Calculated properties

Formula; Space group; Case; experiment; Theory; Remark; Result
α-alumina; R-3c, No. 167; V_Al–Ge_Al complex, charge +1, spin 3/2, about C3 symmetry, nucleus: Al with 6 O at 1.79 to 2.04 Å, 1.94 Å from the atom with the most spin, mean of 3 alike; -; PBEsol on HSE06 geometries; "a state with opposed spins is lower; the ground state is unsure; the sign means little, as η is near 1"; aluminum-27 nuclear quadrupole coupling eQV_zz/h 2.58 MHz
zirconium silicate; I4_1/amd, No. 141; Ge_Si, μi = μi(pure element) for every species; -; r²SCAN with HSE06 band edges; not checked against measurements; "formation energy with the Fermi level at midgap 4.00 eV; most stable charge state with the Fermi level at midgap 0.00 e"
C54 TiSi2(001) / 7 atomic planes of N-terminated rock-salt TiN(111) / bcc Mo(110) junction; -; bottom to top, 7:18:20 surface-cell matching, strain up to 3.1%, close-packed rows rotated by 15° then 0° from one crystal to the next, a < b < c; -; RPBE; "the same calculation in r2SCAN missed its lab check; an idealized interface; a lower structure may exist"; "work of adhesion (between the lower TiSi2 and the TiN) 2.31 J/m²; interface work of adhesion, TiN/top Mo 3.87 J m⁻²"
monoclinic gallium oxide; -; Fe_Ga, lowest-energy configuration for each charge state; Ga2O3 (β, C2/m): defect level below the conduction band = 0.8 eV (for Fe, deep acceptor, mainly on octahedral Ga(II) site); r²SCAN; "one charge would lose its carrier to a band; not checked against measurements"; "acceptor ionization energy (0/-) 3.16 eV; dε(0/-1)/dP, referenced to the VBM 22 meV/GPa; ∂(E_CBM − ε(0/-1))/∂P 23 meV/GPa"